HSE06 (relaxed in HSE06) run on interstitial hydrogen in amorphous indium gallium zinc oxide (In:Ga:Zn = 1:3:2), Fermi level at the conduction band minimum, against ½H2 (remark: a learned potential made the glass; not checked against measurements) finished: SD over samples of the formation energy at the ground-state site, q = +1 = 0.17 eV, standard deviation across samples of the formation energy at the most stable site in charge state -1 (hydride only for charge -1) = 0.13 eV